Calculated properties

When cubic CoLaO3 (#221) is calculated with PBEsol (remark: doubtful), the largest spin moment on one atom is 1.385 μB.